rev-vdW-DF2//r²SCAN+rVV10 run on clean TiN (100) facet, reaction [C4H10N]* + MoO2Cl2 → Cl* + [C4H10N]MoO2Cl* at a full inhibitor layer of butylamine (bound by BuNH2 → C4H10N* + ½ H2; 5.6 per nm²), less one molecule per cell,, A = 1.78 nm² per cell (remark: not checked against measurements; in the adsorbed product the ligand only bridges to the surface) finished: adsorbed-product state energy with respect to the isolated reactants = -4.07 eV
HSE06-D3(BJ)//r²SCAN+rVV10 run on a-SiO2 slab with 4.1 surface OH per nm², reaction O-[C3H9Si]* + Cu(dmap)2 → O-Cu(dmap)* + [C3H9Si]dmap (Cu(dmap)2 = bis(1-dimethylamino-2-propoxo)copper) at a full inhibitor layer of (dimethylamino)trimethylsilane (bound by SiMe3(NMe2) + H* → SiC3H9* + C2H7N; 2.8 per nm²), A = 1.45 nm² per cell (remark: not checked against measurements; one patch of a glass that a learned potential made; the slab has a lower form) finished: adsorbed-product state energy with respect to the isolated reactants = -0.02 eV, overall reaction energy, separated reactants to separated products = 0.02 eV
r²SCAN+rVV10 run on amorphous WO3 with 4.1 OH per nm² (a model of tungsten's native oxide), carrying the product of O-H* + Ru(dmbd)(CO)3 → O-Ru(CO)3(dmbd·H)*, reaction Ru(CO)3(dmbd·H)* + H2 → RuH(CO)3(dmbd·H)* + H* (with that H on an atom that held the fragment), 1.46 nm² cell (remark: not checked against measurements; a product has no bond to the surface, and might desorb; one patch of a glass that a learned potential made; other bonds change too) finished: adsorbed-product state energy with respect to the isolated reactants = -0.06 eV
optB88-vdW//r²SCAN+rVV10 run on bare W(110), reaction MoO2Br2 → MoO2Br* + Br*, 1.13 nm² cell (remark: not checked against measurements) finished: adsorbed-product state energy with respect to the isolated reactants = -5.06 eV
r²SCAN+rVV10 run on disordered RuO2 on Ru(0001) with an OH density of 3.8 nm⁻² (ruthenium native-oxide model), reaction [C4H9O3P]H* + Ru(EtCp)2 → [C4H9O3P]Ru(EtCp)* + EtCpH (Ru(EtCp)2 = bis(ethylcyclopentadienyl)ruthenium) at a full inhibitor layer of butylphosphonic acid (bound by BuPO3H2 + OH* → PC4H10O3* + H2O; 3.8 per nm²), less one molecule per cell,, A = 1.57 nm² per cell (remark: not checked against measurements; its electronic state is in doubt; one patch of a glass that a learned potential made; the reference layer relaxed to a lower form) finished: adsorbed-product state energy with respect to the isolated reactants = 0.35 eV, overall reaction energy, separated reactants to separated products = 1.27 eV
optB88-vdW//r²SCAN+rVV10 run on Mo (110), bare, reaction [C4H9O3P]H* + MoF6 → [C4H9O3P]MoF5* + HF at a full inhibitor layer of butylphosphonic acid (bound by BuPO3H2 → PC4H10O3* + ½ H2; 5.9 per nm²), less one molecule per cell,, A = 1.54 nm² per cell (remark: not checked against measurements; the reference layer relaxed to a lower form) finished: overall reaction energy, separated reactants to separated products = -0.67 eV
RPBE//r²SCAN+rVV10 run on bare TaN(100) (cubic, distorted), reaction Si(nPr)(OMe)3 → C6H15O3Si* + H* (by C-H scission, with the H going to the surface's N; Si(nPr)(OMe)3 = trimethoxy(propyl)silane), A = 1.54 nm² per cell (remark: not checked against measurements; a structure isn't fully relaxed; its electronic state is in doubt; the ideal slab's distortion is peculiar to this cell) finished: adsorbed-product state energy with respect to the isolated reactants = 0.37 eV
ωB97M-V//r²SCAN+rVV10 run on AlN(0001), with NH2 on three in four of the top Al atoms and NH3 on the rest, carrying the product of N-H* + MoOCl4 → N-MoOCl3* + HCl, reaction MoOCl3* + H2 → MoHOCl2* + HCl, 1.00 nm² cell (remark: not checked against measurements; the polar slab has an unscreened field; the precursor's own reaction is doubtful) finished: adsorbed-product state energy with respect to the isolated reactants = 0.42 eV, overall reaction energy, separated reactants to separated products = 0.68 eV, energy required to desorb the gaseous product = 0.27 eV